First-principles data

Co₄Al₃Fe in P4/mmm, ordering with P4/mmm symmetry, 33% of pairs unlike by SevenNet-0 (machine-learned potential) → ΔE vs. Im3̄m order -13.30 meV/atom